Calculated properties

## Mg-doped m-Hf0.5Zr0.5O2 (P21/c), 6.25 cat% Mg, with 3.12% compensating O vacancies, in-plane lattice fixed to the polar phase's (111) plane at 0% biaxial strain, most stable orientation of this phase, one Hf15Zr15Mg2O62 special quasirandom structure
r²SCAN+rVV10 results
remark: the monoclinic phase is strongly distorted
volume per cation site: 34.70 Å³
mean in-plane stress (positive if tensile): 3.6 GPa

## zinc blende GaN with Be on 6.25% of the cation sites and compensating vacancies on 2.08% of the N sites, stress-free, one quasi-random Ga45Be3N47 cell
r²SCAN+rVV10 results
volume per cation site: 22.34 Å³

## polar orthorhombic (Pca21) Hf0.5Zr0.5O2 with Bi on 12.5% of the cation sites and compensating vacancies on 3.12% of the O sites, stress-free, one quasi-random Hf14Zr14Bi4O62 cell, lowest unconstrained path found for polarization reversal in 32 formula units
r²SCAN+rVV10 results
volume per cation site (at the transition state): 34.74 Å³
computed band gap (at the transition state): 2.97 eV

## polar orthorhombic (Pca21) ZrO2 with Co on 6.25% of the cation sites and compensating vacancies on 3.12% of the O sites, stress-free, one quasi-random Zr30Co2O62 cell, lowest unconstrained path found for polarization reversal in 32 formula units
r²SCAN+rVV10 results
volume per cation site (at the transition state): 33.82 Å³
computed band gap (at the transition state): 2.17 eV